Simulation summary

crystal; system; method; remark; BE(O 1s) relative to E_vac of the surface prior to adsorption (single-line experimental calibration) [eV]; ΔE_B(O 1s) relative to the substrate line [eV]
hydroxylated m-HfO₂(001) at a bridging OH coverage of 7.6 nm⁻²; "O atom (bonded to H and C, and to Hf of the surface; donating an H bond to O) of intact adsorbed MeOH, adsorbed at an areal density of 0.95/nm²"; PBEsol ΔSCF on r²SCAN+rVV10 geometries; its lab check passed, but had no case like this; 538.74; 3.34